{"formula": "CF3C(O)CC(CF3)O(ads) on Cu(111)", "xc": "r2SCAN+rVV10//rev-vdW-DF2", "remark": "the same calculation in rev-vdW-DF2 missed its lab check", "formation energy relative to H2O(g), CH4(g), HF(g) and H2(g) [eV]": 10.29}
{"formula": "MgAl2O4 spinel", "sg": "Fd-3m", "case": "interstitial N, in the growth that favours it most, with chemical potentials relative to the elements of -1.03 eV for N", "xc": "r2SCAN with HSE06 band edges", "remark": "a lower state may be missing; an unsure finite-size correction; not checked against measurements", "defect formation energy at the valence band maximum (q = +3) [eV]": 1.46, "defect formation energy at the valence band maximum (q = -3) [eV]": 22.58}
{"formula": "the reaction AlH3(N(CH3)3)* → AlH2(N(CH3)3)* + H* on Al/Ni-terminated NiAl(110) precovered with 1.8 (Cp) per nm²", "case": "1.64 nm² cell", "xc": "harmonic transition-state theory on rev-vdW-DF2", "remark": "this method missed its lab check on clean surfaces' barriers; may be too fast, as any rise to the separated fragments isn't counted", "log₁₀ of the forward rate constant k_f (s⁻¹) at 200 °C": 11.5, "log₁₀ of the forward rate constant k_f (s⁻¹) at 300 °C": 11.8, "log₁₀ of the forward rate constant k_f (s⁻¹) at 400 °C": 12.0, "log10 γ (reaction probability per gas-phase collision with the surface, no blocking by the layer, 300 °C)": 0.0}
{"formula": "hydrogenated amorphous silicon nitride (SiN:H) with 20% H (modelled as Si44N62H26)", "case": "one HF molecule", "xc": "transition-state theory on rev-vdW-DF2 on r2SCAN+rVV10 geometries", "remark": "not checked against measurements; the glass is a bond-switching model; for the intact gas, which may also react with the glass; may be too low, as a cell with no path isn't counted; uncertain by an order of magnitude or more; a real film may be far more permeable; in some cells one of the path's saddles is unconfirmed, so the barrier may be too low", "log10 of the permeation coefficient in mol/(m·s·Pa) (low-pressure limit, 200 °C, median of 3 cells)": -19.1, "log10 of the permeation coefficient in mol/(m·s·Pa) (low-pressure limit, 400 °C, median of 3 cells)": -18.1}
{"formula": "the product complex of the gas-phase reaction Si(OCH3)3(CH2CH2CH3) + Si(OH)2(OSiH3)2 → Si(OCH3)2(CH2CH2CH3)(OSi(OH)(OSiH3)2) + CH3OH", "case": "singlet; second reactant: a molecular model of a geminal silanol; surface modeled: silica", "xc": "ωB97X-D3(BJ)", "molar entropy at 298 K and 1 bar referenced to the isolated reactants [J/(mol K)]": -209.5, "total Hirshfeld charge of the reactant 1 fragment [e]": 0.18}
{"formula": "δ-TaN", "sg": "Fm-3m", "case": "r2SCAN structure", "xc": "HSE06 + Boltzmann transport with a constant mean free path", "remark": "the same calculation in r2SCAN missed its lab check; the lattice has imaginary phonons at 295 K in one or more functionals", "1/(e·abs(mean R_H)) at 295 K [×10²² cm⁻³]": 13.5, "295 K Hall mobility per nm of MFP [cm²/Vs]": 1.00}
{"formula": "methylated amorphous SiO2 (a model of SiOCH), with 2.8 Si-CH3 and 1.4 OH per nm²", "case": "reaction [CHO2]* + Ru(tmm)(CO)3 → [CHO2]Ru(tmm)(CO)2* + CO (Ru(tmm)(CO)3 = tricarbonyl(trimethylenemethane)ruthenium) at a full inhibitor layer of HCOOH (bound by HCOOH + OH* → CHO2* + H2O; 1.4 per nm²), less one molecule per cell,, 1.45 nm² cell, gas at 10 Pa", "xc": "transition-state theory on r2SCAN+rVV10", "remark": "not checked against measurements; from a constrained structure, not a true saddle; one patch of a glass that a learned potential made; the slab may have a lower form; with estimated vibrations", "common logarithm of the net per-site reaction rate in s⁻¹ at 150 °C, competition from other reactions ignored": -18.3, "common logarithm of the net per-site reaction rate in s⁻¹ at 250 °C, competition from other reactions ignored": -14.9, "common logarithm of the net per-site reaction rate in s⁻¹ at 350 °C, competition from other reactions ignored": -12.6}
{"formula": "parallel ZrSe2 (top)/GaSe (bottom) heterobilayer switched from AbbA BcA to AbbA CaB stacking by interlayer sliding", "case": "registry given bottom first, anions in caps, strained to a shared lattice constant a", "xc": "optB86b-vdW", "remark": "not checked against measurements; sensitive to the choice of valence shells", "interlayer binding energy (in AbbA BcA stacking) [meV/Å²]": 20.83, "sliding barrier (out of AbbA BcA stacking) [meV per unit cell]": 22.82, "sliding barrier per area (out of AbbA BcA stacking) [meV/Å²]": 1.855, "sliding barrier (out of AbbA CaB stacking) [meV per unit cell]": 7.04, "peak interlayer shear stress (out of AbbA BcA stacking) [MPa]": 365}
{"formula": "one Se atom + free-standing SV graphene (one C vacancy)", "xc": "RPBE-D3(0) on r2SCAN+rVV10 geometries", "remark": "r2SCAN+rVV10 missed the one such barrier measured; partly strain, at r2SCAN+rVV10's lattice constant", "ΔE from the free atom to the saddle point for through-sheet diffusion [eV]": -1.07}
{"formula": "H at an interstitial site in amorphous In-Zn oxide (In:Zn = 1:2 at. ratio)", "case": "mean over samples, E_F = E_CBM, vs. ½H2", "xc": "HSE06 hybrid DFT", "remark": "a learned potential made the glass; not checked against measurements", "site-minimum formation energy, charge +1 [eV]": -1.30, "formation energy of the charge -1 defect at its most stable site, with only hydrides counted in the -1 state [eV]": 0.88}
{"formula": "H-covered Si(001)-2×1", "case": "reaction GaCH3(g) + H* → GaH(CH3)* (insertion in a surface bond) at a surface Ge atom next to Si, 2.36 nm² cell", "xc": "r2SCAN+rVV10", "remark": "its k-points omit Γ, so the gap may be too wide", "pre-reaction HOMO level of the slab relative to E_vac [eV]": -5.38, "E_LUMO − E_vac of the slab before reaction [eV]": -3.39}
{"formula": "NbTe4", "sg": "P4/mcc", "case": "r2SCAN structure", "xc": "HSE06 hybrid DFT", "remark": "without dispersion, so weakly bound layers or chains may lie too far apart", "specific Sharvin conductance, (001) plane [×10¹⁵ S/m²]": 0.253, "specific Sharvin conductance, (100) plane [×10¹⁵ S/m²]": 0.110, "specific Sharvin conductance, (110) plane [×10¹⁵ S/m²]": 0.110, "specific Sharvin conductance, (101) plane [×10¹⁵ S/m²]": 0.207, "specific Sharvin conductance, (111) plane [×10¹⁵ S/m²]": 0.181}
{"formula": "gas-phase reaction MoOCl3 + H2 → Mo(O)HCl2 + HCl", "xc": "CCSD(T)//PBE0-D3(BJ)", "remark": "not checked against measurements", "reaction enthalpy ΔH_r at T = 298 K [kJ/mol]": 71.7}
{"formula": "In-Ga-Zn oxide (amorphous, 5:1:3 metal atomic ratio)", "case": "O atom (bonded to 3 In and 1 Zn; 3.48 Å from the defect) at an O vacancy (charge 0; the missing O was bonded to 2 In and 1 Zn; nearest metals In at 1.4 Å, In at 2.1 Å, Zn at 2.2 Å, In at 3.2 Å and Zn at 3.3 Å)", "xc": "LAK on r2SCAN geometries", "remark": "such values missed their lab check; a learned potential made the glass", "¹⁷O NMR quadrupolar coupling parameter C_Q [MHz]": -0.95}
{"formula": "O-covered Ru(0001) at a coverage of 15.9 O atoms/nm², starting from the clean surface", "case": "removal of one surface atom as RuO4(g), simulation cell with a 0.76 nm² cross-section parallel to the surface", "xc": "rev-vdW-DF2//r2SCAN+rVV10", "remark": "not checked against measurements; an upper bound", "energy cost of removal at the easiest site found, with any ligands abstracted from the surface [eV]": 5.54}
{"formula": "AlMe2Cl adsorbed on hydroxylated monoclinic HfO2(001), with 7.6 bridging OH per nm²", "case": "molecularly adsorbed at 0.95 per nm²", "xc": "r2SCAN+rVV10", "Bader charge on the adsorbate (net, positive for electron loss) [e]": 0.08, "adsorption-induced vacuum level shift [eV]": 0.23}
{"formula": "adsorption system of CH2 on hydroxylated Al2O3(0001) (α phase), 15.3 bridging OH nm^-2", "case": "molecularly adsorbed at 0.73 per nm²", "xc": "r2SCAN+rVV10", "remark": "at best metastable, as a reacted form is lower in r2SCAN+rVV10", "Bader charge on the adsorbate (net, positive for electron loss) [e]": -0.11, "adsorption-induced vacuum level shift [eV]": 0.43, "absolute net spin population of the adsorbate from Hirshfeld analysis [μ_B]": 0.00}
{"formula": "two-atom system of uncharged C and Ga in free space", "case": "lowest unrestricted SCF solution located", "xc": "scalar-relativistic r2SCAN", "expectation value of S² at a separation of 0.9 Å": 0.76, "expectation value of S² at a separation of 1 Å": 0.75, "expectation value of S² at a separation of 1.1 Å": 0.76, "expectation value of S² at a separation of 1.2 Å": 0.76, "expectation value of S² at a separation of 1.3 Å": 0.82, "expectation value of S² at a separation of 1.4 Å": 0.91}
{"formula": "electron-impact fragmentation of WHCl4 gas into the cation WHCl3⁺ and the atomic anion Cl⁻", "xc": "CCSD(T)//ωB97X-D3(BJ)", "remark": "not checked against measurements", "thermochemical threshold at 0 K [eV]": 7.56}
{"formula": "reaction Mo((CH3)3CN)2(N(CH3)2)2* → Mo((CH3)3CN)2(N(CH3)2)* + N(CH3)2* on Si-terminated hexagonal MoSi2(10-11)", "xc": "rev-vdW-DF2", "remark": "this method puts whole depositions too far uphill", "Δ_rE for separately adsorbed species [eV]": -1.70}
{"formula": "monoclinic ZrO2 of space group P21/c doped with La at a 12.5% cation-site fraction and F at a 6.25% anion-site fraction", "case": "zero stress, one Zr28La4O60F4 special quasirandom structure (SQS)", "xc": "HSE06 on r2SCAN+rVV10 geometries", "remark": "not checked against measurements", "E_HOMO − E_HOMO(polar Pca2_1 phase), anion-aligned [eV]": -0.03, "CBM position referenced to the CBM of the polar Pca21 phase, using anion alignment [eV]": -0.02}
{"formula": "amorphous In-Zn mixed oxide with a molar In-to-Zn ratio of 1:3", "case": "O atom (bonded to 1 In and 3 Zn; 3.83 Å from the defect) at an O vacancy (charge 0; the missing O was bonded to 3 In and 1 Zn; nearest metals In at 2.0 Å, In at 2.0 Å, In at 2.7 Å, Zn at 2.7 Å and Zn at 2.9 Å)", "xc": "HSE06 on r2SCAN geometries", "remark": "such values missed their lab check; a learned potential made the glass; it may ionize in a larger cell", "¹⁷O NMR quadrupolar coupling parameter C_Q [MHz]": -2.83}
{"formula": "solid Zn(Me)2", "case": "molecular solid crystallizing in P21/c, primitive cell containing 4 formula units", "xc": "r2SCAN-D4//rev-vdW-DF2", "remark": "the same calculation in rev-vdW-DF2 missed its lab check on differences between like compounds", "ΔE_sub (static, no vibrations) [kJ/mol]": 49.8, "enthalpy of sublimation at 298 K [kJ/mol]": 44.5, "dispersion component (D4) of the static energy of sublimation [kJ/mol]": 20.5}
{"formula": "AlN(10-10) with all Al on-top sites singly occupied by NH2 and all N on-top sites by H", "case": "band of the rock of NH2 bonded to Al (mixed with the Al-N stretch of NH2 bonded to Al; motion of the slab's own bonds; 4 modes per cell) at the reacting site before the step N-H* + Hf(NEtMe)4 → N-Hf(NEtMe)3* + HNEtMe, cell covering 0.9 square nanometres", "xc": "rev-vdW-DF2", "remark": "less sure, as it couples to atoms that were held", "ω_harm (intensity-weighted mean) [cm⁻¹]": 729}
{"formula": "gas-phase ion-pair formation e⁻ + InMeEt → InEt⁺ + CH3⁻ + e⁻", "xc": "ωB97M-V//ωB97X-D3(BJ)", "remark": "not checked against measurements", "thermochemical threshold at 0 K [eV]": 8.08}
{"formula": "gaseous NiBr", "xc": "ωB97M-V//PBE0-D3(BJ)", "multiplicity of the most stable spin state": 2}
{"formula": "niobium metal", "sg": "No. 229", "case": "substitutional Si", "xc": "LAK + defect scattering theory", "residual resistivity increase per at.% of defects, dilute limit [μΩ cm per at.%]": 5.34}
{"formula": "SiBr3N(CH3)2 adsorbed on Si-terminated TaSi2(10-12)", "xc": "rev-vdW-DF2", "remark": "this method missed its lab check", "adsorption energy E_ads (negative = bound) [eV]": -0.80, "ΔE_form against gas-phase CH4, NH3, SiH4, HBr and H2 [eV]": -1.75}
{"formula": "silicon", "case": "substitutional C paired with a Cu interstitial, μ_tot(q = 0) = 1 μB, μ_tot(q = -1) = 0 μB, q = 0 in a metastable atomic configuration", "xc": "DD-r2SCAN", "remark": "one charge is never the lowest (negative U); the pair isn't bound at some charges; such values missed their lab check", "reorganisation energy λ for q = 0, starting at the q = -1 equilibrium geometry [eV]": 0.38, "reorganisation energy λ for q = -1, starting at the q = 0 equilibrium geometry [eV]": 0.34}
{"formula": "NiRhP", "sg": "No. 189", "case": "relaxed using the r2SCAN functional", "xc": "r2SCAN+SOC + Boltzmann transport with a constant mean free path", "remark": "the same calculation in r2SCAN missed its lab check; the mean Hall coefficient's sign depends on the scattering that is assumed", "1/(e·abs(mean R_H)) at 295 K [×10²² cm⁻³]": 1.57, "295 K Hall mobility per nm of MFP [cm²/Vs]": 2.14}
{"formula": "aqueous half-reaction [MoOF4(HF)] + H⁺ + e⁻ ⇌ [MoF5(H2O)]", "xc": "LC-ωPBE-D3(BJ)/SMD//B3LYP-D4 with no outer waters", "remark": "the same calculation in ωB97M-V/SMD missed its lab check; the method's mean absolute error on like measurements is 0.44 V", "E°_red (vs. SHE) [V]": 0.61}
{"formula": "monoclinic zirconium dioxide", "case": "H interstitial, charge +1, C1 symmetry, local vibrational mode: the highest of 2, mainly a stretch of O-H", "xc": "HSE06 at r2SCAN's lattice", "harmonic vibrational frequency [cm⁻¹]": 3575}